Simulation summary

Within r²SCAN+rVV10, Pr2BiTe (I41/amd) (remark: 97% if the elements aren't told apart) is found to have a share of the equilibrium shape on its main form of face of 64 %.
IrRu2 (Cmcm, no. 63) was studied in r2SCAN (remark: 49% if the elements aren't told apart), where its share of the equilibrium shape on its main form of face equals 36 %.
MoTa8 (I4/mmm, no. 139) was studied in r2SCAN (remark: 62% if the elements aren't told apart), where its share of the equilibrium shape on its main form of face equals 39 %.
Within r²SCAN+rVV10, chalcopyrite As2CdSn (I-42d, no. 122) (remark: 41% if the elements aren't told apart) is found to have a share of the equilibrium shape on its main form of face of 28 %.
CoMn3Si4 (R3, no. 146) was studied in r2SCAN (remark: 55% if the elements aren't told apart), where its share of the equilibrium shape on its main form of face equals 27 %.
Within r2SCAN, Ta3Nb2Re (Cmmm) (remark: 61% if the elements aren't told apart) is found to have a share of the equilibrium shape on its main form of face of 38 %.
Within r2SCAN, Gd3O12Y5 (P1, no. 1) is found to have a share of the equilibrium shape on its main form of face of 24 %.
Pm2HgSe (P4/mmm) was studied in r2SCAN (remark: 83% if the elements aren't told apart), where its share of the equilibrium shape on its main form of face equals 56 %.